Computed values

gaseous Zr(SiH3)(NMe2)3⁺, doublet, cation of: tris(dimethylamido)(silyl)zirconium by ωB97X-D3(BJ) → Hirshfeld atomic charge of Zr 0.69 e, total charge of the silyl moiety in the Hirshfeld scheme 0.10 e, sum of Hirshfeld atomic charges within each NMe2 ligand 0.07 e, Hirshfeld spin density on Zr 0.20, Hirshfeld spin on the silyl ligand 0.36, Hirshfeld spin on each dimethylamide ligand 0.15